one Ca atom on unsupported 1H-MoS<sub>2</sub> monolayer with three S columns removed around a single ring by RPBE on r²SCAN+rVV10 geometries (remark: the same calculation in r2SCAN+rVV10 missed its lab check) -> energy relative to the free atom (at the transition state for passing through) -0.89 eV, energy relative to an adatom on the pristine sheet (at the transition state for passing through) -0.14 eV
amorphous 2:1:2 indium-gallium-zinc oxide, In atom (bonded to 6 O; 2.64 Å from the defect) at interstitial H (charge +1; as a hydroxyl; nearest metals Zn at 2.5 Å, In at 2.6 Å, In at 2.7 Å, Zn at 2.9 Å and In at 3.1 Å) by DFT (r2SCAN) (remark: such values missed their lab check, which had only other elements; a learned potential made the glass) -> quadrupole coupling C_Q of ¹¹⁵In 92 MHz, field-gradient asymmetry η 0.76
the third transition state in the aqueous cleavage of the Al-As bond of AlCl2(H2O)-AsH2 (a cluster model of AlAs) by HCl, 3 further explicit waters, etchant at 1 mol/L, its parts already together, a path on which the metal first binds the new group; at this point: Al-As breaks by B3LYP-D4/C-PCM (remark: the vibrations don't confirm a saddle) -> Al-As distance (bond to the leaving group) 3.592 Å, magnitude of the imaginary frequency 24 cm-1
formation of C* and O* from surface-bound CO on the (211) facet of Rh with preadsorbed C at an areal density of 5.6 nm⁻², 1.07 nm² cell by optB88-vdW//rev-vdW-DF2 (remark: the same calculation in rev-vdW-DF2 missed its lab check on clean surfaces' barriers; the layer has a lower arrangement that the search missed; the layer rearranges into a lower form than its reference) -> energy of the transition state relative to the gas-phase reactant 0.67 eV, energy of the transition state less that on the clean surface, both relative to the gas 1.01 eV
F-43m phase of GaP with Ge-for-P substitution at 6.25% of the P positions (doping level 1.5×10²¹ cm⁻³), periodic array of neutral dopants, at the undoped r2SCAN lattice, no spin-orbit coupling by TASK on r²SCAN geometries (remark: the same calculation in HSE06 missed its lab check) -> calculated change in the band gap (undoped host with as many holes in jellium) 0.047 eV, optical effective mass (undoped host with as many holes in jellium) 0.465 m_e, unscreened plasma energy (undoped host with as many holes in jellium) 2.14 eV
gaseous PtH(CH3)(PF3)3 by ωB97X-D3(BJ) -> dipole moment 0.20 D
Si(100)-(2×1) with every dimer capped by one OH and one H, the OH groups aligned on one side of the row, Nb atom (bonded to 5 Cl, and to O of the surface) of intact adsorbed NbCl5, coverage 0.85 per nm² by r²SCAN+rVV10 (remark: the surface is metastable, as it has a lower form) -> shortest bond length Nb-Cl 2.27 Å, longest bond length Nb-Cl 2.39 Å, bond length Nb-O (to the surface) 2.19 Å, height above the adsorbate-free surface's top heavy atom 1.8 Å
zinc monoxide (ZnO), silver–tin defect pair (Ag<sub>Zn</sub>–Sn<sub>Zn</sub>), in its lowest form at each charge by DD-r²SCAN (remark: not checked against measurements) -> lowest principal value of the elastic dipole (positive if it expands the crystal) (charge +1, Fermi level at the valence band top) 12.0 eV, middle principal value of the elastic dipole (positive if it expands the crystal) (charge +1, Fermi level at the valence band top) 19.8 eV, highest principal value of the elastic dipole (positive if it expands the crystal) (charge +1, Fermi level at the valence band top) 20.7 eV